Calculated properties

formula; space group; theory; remark; result
MoH6; Im-3m, cubic; LDA; doubtful; density of states within about 0.2 eV of the Fermi energy 0.247 states/eV per atom
Al4SbAs3; P-43m, cubic; PET-MAD-S 1.6 (machine-learned potential); -; enthalpy of formation -0.5 eV/atom